First-principles data

| formula | symmetry | case | method | calculated Eg [eV] |
|---|---|---|---|---|
| Rh₃Sn | No. 194 | - | vdW-DF3-opt2 | 0.00 |
| Sc₂YAlN₄ | No. 156 | on the lattice of Sc2InAlN4 | r2SCANh | 3.50 |